Task: estimate the PBEsol+DMFT result for v_Fe⁰ (site 1 of 4) in Fe₁₅Si in Pm3̄m, no. 221 (32-atom cell).
Answer: largest long-lived d-shell local moment in the paramagnetic state 2.119 Bohr magnetons and max. instantaneous d moment 2.503 Bohr magnetons

Task: estimate the HSE result for v_Mg⁰ in Mg₃Zr₄ in P6₃/m, no. 176 (28-atom cell, Zr-rich) (remark: doubtful: it includes the strain energy of another functional's geometry).
Answer: defect formation energy 2.00 eV

Task: estimate the PET-OMAD-S (machine-learned potential) result for Ti₄WGe₃ in I4/mcm, no. 140.
Answer: V/N 15.3 A^3/atom

Q: What does r2SCAN+D3(BJ) give for S_F (next to 1 Zn) in Fr₂ZnF₄ in I4/mmm, no. 139 (1 in 20)?
A: The net magnetic moment of the simulation cell (spin only) is 1 Bohr magnetons and the largest local spin magnetic moment μ_spin is 0.579 Bohr magnetons.

Task: estimate the HSE result for a (100) slab of CdHg₂Zn₂Te₅ in C2, no. 5 (15.0 Å film).
Answer: E_surf 0.40 J/m^2

Task: estimate the HSE result for a (101̄0) slab of AuZn₅ in P6̄2m, no. 189 (12.4 Å film) (remark: doubtful: it includes the strain energy of another functional's geometry).
Answer: E_surf 0.97 J/m^2

Q: What does DD-r2SCANH give for Cs₂H₂SSe in P1, no. 1?
A: The theoretical largest spacing between adjacent energy levels near the Fermi level is 5.551 eV and the theoretical ε(lowest unoccupied) − ε(highest occupied) is 5.551 eV.

Task: estimate the r²SCAN result for ZrTi₃N₄ in Pmmm, no. 47.
Answer: V/N 10.2 A^3/atom

Q: What does HISS give for In₂Ga₃AlSb₆ in Pm, no. 6?
A: The theoretical largest spacing between adjacent energy levels near the Fermi level is 0.780 eV and the theoretical ε(lowest unoccupied) − ε(highest occupied) is 0.780 eV.

Task: estimate the r²SCAN result for K_Cs in CsRbZn₂P₂ in P3̄m1, no. 164 (1 in 4).
Answer: ΔE_sub 0.06 eV

Q: What does HSE give for I substituting for Br in Tl2ZrCl4Br2 in C2/m (1 in 8)?
A: The theoretical largest spacing between adjacent energy levels near the Fermi level is 3.836 eV and the theoretical ε(lowest unoccupied) − ε(highest occupied) is 3.836 eV.

Task: estimate the r²SCAN result for a (10-10) film of Co3AuSn2 (about 11 Å thick (on the ordered crystal's own axes)).
Answer: near-Fermi-level density of states (DOS, window half-width ≈ 0.2 eV) 0.586 states/eV per atom, spin polarization near E_F -29.99 % and largest local spin magnetic moment μ_spin 1.952 Bohr magnetons